According to MACE-MPA-0 (machine-learned potential), tetragonal Ba2ZrSnO6 (space group P4/mmm) (+1% uniaxial strain along [110]) has an energy relative to the unstrained cell of 1.005 meV/atom and a uniaxial stress, positive in tension of 2.108 GPa.
At the PBEsol level, rhombohedral SrTiO3 (space group R3m) (remark: doubtful) shows a hole mass (harmonic mean over directions) of 1.121 m_e.